Calculated properties

At the r2SCAN+rVV10 level, MoCl5 adsorbed on a full inhibitor layer of C6H6 (bound by C6H6 → C6H5* + ½ H2; 2.7 per nm²), less one molecule per cell, on pristine W(110) (in-plane cell area 1.48 nm²) shows a nearest-neighbour distance from the molecule's Cl to surface W of 2.51 Å, a nearest-neighbour distance from the molecule's Mo to surface W of 2.53 Å, a height of the precursor Mo atom above the topmost heavy atom of the undisturbed layer of -0.2 Å and a Bader net charge of the adsorbate of -1.92 e.